First-principles data

[r²SCAN+rVV10] Pca2_1 ZrO2 with 12.5 cat.% La filling consecutive cation layers one by one along the a axis and compensating V_O on 3.12% of O sites, zero stress, Zr28La4O62 supercell, single domain, axis 1 ∥ long axis, axis 3 ∥ P (fluorite reference) (remark: not checked against measurements; a more distorted form of the stress-free polar phase is lower): elastic tensor component C44 = 61 GPa, elastic tensor component C55 = 60 GPa, elastic tensor component C66 = 71 GPa
[r2SCAN meta-GGA] gadolinium-doped HfO2 in the polar Pca2_1 phase, Gd on 6.25% of cation sites with compensating V_O on 1.56% of O sites, (001) film, +1% biaxial strain, Hf30Gd2O63 SQS cell, single domain, axis 1 = long axis, axis 3 ∥ P (fluorite reference) (remark: not checked against measurements): elastic tensor component C44 = 87 GPa, elastic tensor component C55 = 70 GPa, elastic tensor component C66 = 108 GPa
[DFT-LDA] polar o-phase (Pca21) ZrO2 containing uncompensated O vacancies at a site concentration of 1.56%, monodomain (111) film under -2% biaxial epitaxial strain, Zr32O63 cell, long axis along 1, polarization (relative to fluorite) along 3 (remark: not checked against measurements): elastic tensor component C44 = 89 GPa, elastic tensor component C55 = 103 GPa, elastic tensor component C66 = 140 GPa
[r2SCAN meta-GGA] polar orthorhombic (Pca21) HfO2 with Ba on 3.12% of the cation sites and Nb on 6.25% of the cation sites, stress-free, one quasi-random Hf29Nb2BaO64 cell, single domain, axis 1 the long one and 3 along the polarization as counted from fluorite (remark: not checked against measurements): elastic tensor component C44 = 89 GPa, elastic tensor component C55 = 84 GPa, elastic tensor component C66 = 125 GPa
[r²SCAN+rVV10] Hf0.5Zr0.5O2:(Lu,Ta) in the polar Pca2₁ phase, on 12.5% and 12.5% of cation sites respectively, no applied stress, random alloy modelled by one Hf12Zr12Lu4Ta4O64 SQS, single-domain, axis convention: 1 the longest axis, 3 parallel to P on the fluorite-referenced branch (remark: not checked against measurements): elastic tensor component C44 = 90 GPa, elastic tensor component C55 = 90 GPa, elastic tensor component C66 = 130 GPa
[r2SCAN meta-GGA] Hf0.5Zr0.5O2, polar orthorhombic phase (Pca21), (101) film, -2% biaxial strain, Hf16Zr16O64 SQS cell, single domain, axis 1 = long axis, axis 3 ∥ P (fluorite reference) (remark: not checked against measurements): elastic tensor component C44 = 98 GPa, elastic tensor component C55 = 97 GPa, elastic tensor component C66 = 142 GPa
[DFT-LDA] erbium-doped Hf0.5Zr0.5O2 in the polar Pca2_1 phase, Er on 12.5% of cation sites with compensating V_O on 3.12% of O sites, no applied stress, random alloy modelled by one Hf14Zr14Er4O62 SQS, single-domain, axis convention: 1 the longest axis, 3 parallel to P on the fluorite-referenced branch (remark: not checked against measurements): elastic tensor component C44 = 69 GPa, elastic tensor component C55 = 68 GPa, elastic tensor component C66 = 97 GPa
[DFT-LDA] polar orthorhombic (Pca21) HfO2 with In on 6.25% of the cation sites and compensating vacancies on 1.56% of the O sites, (111) film at 0% biaxial strain, one quasi-random Hf30In2O63 cell, single domain, axis 1 the long one and 3 along the polarization as counted from fluorite (remark: not checked against measurements): elastic tensor component C44 = 90 GPa, elastic tensor component C55 = 91 GPa, elastic tensor component C66 = 126 GPa
[DFT (PBEsol)] polar o-phase Hf0.5Zr0.5O2 (Pca2_1) doped with Al on 6.25% of cation sites, with 1.56% of the O sites vacant for charge compensation and a further 3.12% vacant uncompensated, no applied stress, random alloy modelled by one Hf15Zr15Al2O61 SQS, single-domain, axis convention: 1 the longest axis, 3 parallel to P on the fluorite-referenced branch (remark: not checked against measurements): elastic tensor component C44 = 72 GPa, elastic tensor component C55 = 64 GPa, elastic tensor component C66 = 109 GPa
[DFT-LDA] La,Ce-codoped polar orthorhombic (Pca2_1) Hf0.5Zr0.5O2 with La on 12.5% and Ce on 6.25% of the cation sites and compensating vacancies on 3.12% of the O sites, no applied stress, random alloy modelled by one Hf13Zr13La4Ce2O62 SQS, single-domain, axis convention: 1 the longest axis, 3 parallel to P on the fluorite-referenced branch (remark: not checked against measurements; the polar phase is strongly distorted): elastic tensor component C44 = 76 GPa, elastic tensor component C55 = 69 GPa, elastic tensor component C66 = 87 GPa
[DFT-LDA] ZrO2 in the polar orthorhombic Pca2₁ phase with Sr on 6.25% of the cation sublattice, layered by filling adjacent cation planes ⊥ b in turn, and charge-compensating vacancies on 3.12% of O sites, zero stress, Zr30Sr2O62 supercell, single domain, axis 1 ∥ long axis, axis 3 ∥ P (fluorite reference) (remark: not checked against measurements): elastic tensor component C44 = 81 GPa, elastic tensor component C55 = 73 GPa, elastic tensor component C66 = 103 GPa
[DFT-LDA] polar o-ZrO2 with 3.12% of the cations replaced by Ge, no applied stress, random alloy modelled by one Zr31GeO64 SQS, single-domain, axis convention: 1 the longest axis, 3 parallel to P on the fluorite-referenced branch (remark: not checked against measurements): elastic tensor component C44 = 83 GPa, elastic tensor component C55 = 86 GPa, elastic tensor component C66 = 123 GPa
[r2SCAN meta-GGA] gadolinium-doped ZrO2 in the polar Pca2_1 phase, Gd on 6.25% of cation sites with compensating V_O on 1.56% of O sites, (001) film, -2% biaxial strain, Zr30Gd2O63 SQS cell, single domain, axis 1 = long axis, axis 3 ∥ P (fluorite reference) (remark: not checked against measurements): elastic tensor component C44 = 72 GPa, elastic tensor component C55 = 80 GPa, elastic tensor component C66 = 122 GPa
[HSE06 hybrid DFT] gadolinium-doped ZrO2 in the polar Pca2_1 phase, Gd on 18.8% of cation sites with compensating V_O on 4.69% of O sites, no applied stress, random alloy modelled by one Zr26Gd6O61 SQS, single-domain, axis convention: 1 the longest axis, 3 parallel to P on the fluorite-referenced branch (remark: not checked against measurements; the polar phase is strongly distorted; a more distorted form of the stress-free polar phase is lower; linear only in small strains): elastic tensor component C44 = 66 GPa, elastic tensor component C55 = 53 GPa, elastic tensor component C66 = 72 GPa
[DFT (PBEsol)] Pca21-phase ZrO2 with tin on 6.25% of its cation sites and charge-uncompensated vacancies on 3.12% of its O sites, no applied stress, random alloy modelled by one Zr30Sn2O62 SQS, single-domain, axis convention: 1 the longest axis, 3 parallel to P on the fluorite-referenced branch (remark: not checked against measurements): elastic tensor component C44 = 74 GPa, elastic tensor component C55 = 75 GPa, elastic tensor component C66 = 99 GPa
[DFT (PBEsol)] calcium-doped ZrO2 in the polar Pca2_1 phase, Ca on 9.38% of cation sites with compensating V_O on 4.69% of O sites, no applied stress, random alloy modelled by one Zr29Ca3O61 SQS, single-domain, axis convention: 1 the longest axis, 3 parallel to P on the fluorite-referenced branch (remark: not checked against measurements; the polar phase is strongly distorted): elastic tensor component C44 = 62 GPa, elastic tensor component C55 = 60 GPa, elastic tensor component C66 = 74 GPa
[DFT (PBEsol)] indium-doped ZrO2 in the polar Pca2_1 phase, In on 6.25% of cation sites with compensating V_O on 1.56% of O sites, (001) film, +2% biaxial strain, Zr30In2O63 SQS cell, single domain, axis 1 = long axis, axis 3 ∥ P (fluorite reference) (remark: not checked against measurements): elastic tensor component C44 = 72 GPa, elastic tensor component C55 = 59 GPa, elastic tensor component C66 = 86 GPa
[DFT (PBEsol)] lanthanum-doped Hf0.5Zr0.5O2 in the polar Pca2_1 phase, La on 6.25% of cation sites with compensating V_O on 1.56% of O sites, (111) film, -3% biaxial strain, Hf15Zr15La2O63 SQS cell, single domain, axis 1 = long axis, axis 3 ∥ P (fluorite reference) (remark: not checked against measurements): elastic tensor component C44 = 74 GPa, elastic tensor component C55 = 68 GPa, elastic tensor component C66 = 102 GPa
[DFT-LDA] polar o-Hf0.5Zr0.5O2 with 12.5% of the cations replaced by Ce, no applied stress, random alloy modelled by one Hf14Zr14Ce4O64 SQS, single-domain, axis convention: 1 the longest axis, 3 parallel to P on the fluorite-referenced branch (remark: not checked against measurements): elastic tensor component C44 = 84 GPa, elastic tensor component C55 = 85 GPa, elastic tensor component C66 = 120 GPa
[r2SCAN meta-GGA] polar o-HfO2 with 6.25% of the cations replaced by Sn, (111) film, 0% biaxial strain, Hf30Sn2O64 SQS cell, single domain, axis 1 = long axis, axis 3 ∥ P (fluorite reference) (remark: not checked against measurements): elastic tensor component C44 = 96 GPa, elastic tensor component C55 = 85 GPa, elastic tensor component C66 = 133 GPa
[DFT (PBEsol)] aluminum-doped HfO2 in the polar Pca2_1 phase, Al on 12.5% of cation sites with compensating V_O on 3.12% of O sites, (001) film, 0% biaxial strain, Hf28Al4O62 SQS cell, single domain, axis 1 = long axis, axis 3 ∥ P (fluorite reference) (remark: not checked against measurements; a more distorted form of the stress-free polar phase is lower): elastic tensor component C44 = 79 GPa, elastic tensor component C55 = 45 GPa, elastic tensor component C66 = 95 GPa
[r²SCAN+rVV10] Hf0.5Zr0.5O2:(Al,Ta) in the polar Pca2₁ phase, on 6.25% and 6.25% of cation sites respectively, (001) film, -2% biaxial strain, Hf14Zr14Al2Ta2O64 SQS cell, single domain, axis 1 = long axis, axis 3 ∥ P (fluorite reference) (remark: not checked against measurements): elastic tensor component C44 = 94 GPa, elastic tensor component C55 = 98 GPa, elastic tensor component C66 = 134 GPa
[DFT-LDA] polar orthorhombic HfO2 (space group Pca2_1) with 3.12% of the cations replaced by Ta and 1.56% of the anions replaced by N, no applied stress, random alloy modelled by one Hf31TaO63N SQS, single-domain, axis convention: 1 the longest axis, 3 parallel to P on the fluorite-referenced branch (remark: not checked against measurements): elastic tensor component C44 = 96 GPa, elastic tensor component C55 = 102 GPa, elastic tensor component C66 = 144 GPa
[HSE06 hybrid DFT] indium-doped HfO2 in the polar Pca2_1 phase, In on 12.5% of cation sites with compensating V_O on 3.12% of O sites, no applied stress, random alloy modelled by one Hf28In4O62 SQS, single-domain, axis convention: 1 the longest axis, 3 parallel to P on the fluorite-referenced branch (remark: not checked against measurements): elastic tensor component C44 = 84 GPa, elastic tensor component C55 = 68 GPa, elastic tensor component C66 = 106 GPa
[DFT (PBEsol)] polar o-Hf0.5Zr0.5O2 with 6.25% of the cations replaced by Ti, (001) film, -1% biaxial strain, Hf15Zr15Ti2O64 SQS cell, single domain, axis 1 = long axis, axis 3 ∥ P (fluorite reference) (remark: not checked against measurements): elastic tensor component C44 = 85 GPa, elastic tensor component C55 = 90 GPa, elastic tensor component C66 = 134 GPa
[r²SCAN+rVV10] polar orthorhombic (Pca21) Hf0.5Zr0.5O2 with uncompensated vacancies on 1.56% of the O sites, (111) film at -2% biaxial strain, one quasi-random Hf16Zr16O63 cell, single domain, axis 1 the long one and 3 along the polarization as counted from fluorite (remark: not checked against measurements): elastic tensor component C44 = 96 GPa, elastic tensor component C55 = 103 GPa, elastic tensor component C66 = 143 GPa
[DFT (PBEsol)] polar orthorhombic (Pca21) HfO2 with Mg on 3.12% of the cation sites and compensating vacancies on 1.56% of the O sites, stress-free, one quasi-random Hf31MgO63 cell, single domain, axis 1 the long one and 3 along the polarization as counted from fluorite (remark: not checked against measurements): elastic tensor component C44 = 85 GPa, elastic tensor component C55 = 83 GPa, elastic tensor component C66 = 122 GPa
[DFT (PBEsol)] ZrO2, polar orthorhombic phase (Pca21), (101) film, +3% biaxial strain, single domain, axis 1 = long axis, axis 3 ∥ P (fluorite reference) (remark: not checked against measurements): elastic tensor component C44 = 67 GPa, elastic tensor component C55 = 25 GPa, elastic tensor component C66 = 85 GPa
[r²SCAN+rVV10] Gd,Si-codoped polar orthorhombic (Pca2_1) HfO2 with Gd on 12.5% and Si on 6.25% of the cation sites and compensating vacancies on 3.12% of the O sites, no applied stress, random alloy modelled by one Hf26Gd4Si2O62 SQS, single-domain, axis convention: 1 the longest axis, 3 parallel to P on the fluorite-referenced branch (remark: not checked against measurements; the polar phase is strongly distorted): elastic tensor component C44 = 65 GPa, elastic tensor component C55 = 49 GPa, elastic tensor component C66 = 85 GPa
[r2SCAN meta-GGA] ZrO2:(Y,Ta) in the polar Pca2₁ phase, on 6.25% and 6.25% of cation sites respectively, (001) film, 0% biaxial strain, Zr28Y2Ta2O64 SQS cell, single domain, axis 1 = long axis, axis 3 ∥ P (fluorite reference) (remark: not checked against measurements): elastic tensor component C44 = 84 GPa, elastic tensor component C55 = 80 GPa, elastic tensor component C66 = 118 GPa
[r²SCAN+rVV10] calcium-doped Hf0.5Zr0.5O2 in the polar Pca2_1 phase, Ca on 3.12% of cation sites with compensating V_O on 1.56% of O sites, (111) film, +3% biaxial strain, Zr16Hf15CaO63 SQS cell, single domain, axis 1 = long axis, axis 3 ∥ P (fluorite reference) (remark: not checked against measurements): elastic tensor component C44 = 71 GPa, elastic tensor component C55 = 44 GPa, elastic tensor component C66 = 84 GPa
[DFT (PBEsol)] polar orthorhombic (Pca21) ZrO2 with Ge on 9.38% of the cation sites, stress-free, one quasi-random Zr29Ge3O64 cell, single domain, axis 1 the long one and 3 along the polarization as counted from fluorite (remark: not checked against measurements): elastic tensor component C44 = 67 GPa, elastic tensor component C55 = 42 GPa, elastic tensor component C66 = 88 GPa